Computed values

DFT (LDA) predicts that substitutional Ga on the Zn site (site 1 of 3) in Hg2Zn3Se5 in Cm, monoclinic (substituted fraction x = 1/9) (remark: doubtful: it includes the strain energy of another functional's geometry) has a ΔE_sub of 0.88 eV. rev-vdW-DF2 predicts that substitutional Ti on the Zr site (site 4 of 4) in Zr5Te6 in P-3m1, trigonal (substituted fraction x = 1/15) (remark: doubtful: it includes the strain energy of another functional's geometry) has a ΔE_sub of 0.51 eV. OFR2 predicts that substitutional Se on the Te site in NaAu3TiTe4 in P-43m, cubic (substituted fraction x = 1/16) (remark: doubtful: it includes the strain energy of another functional's geometry) has a ΔE_sub of -0.37 eV. DFT-HSE06 predicts that substitutional W on the Sb site in Ca2BiSbO6 in R-3, rhombohedral (substituted fraction x = 1/4) (remark: doubtful: it includes the strain energy of another functional's geometry) has a ΔE_sub of -1.48 eV.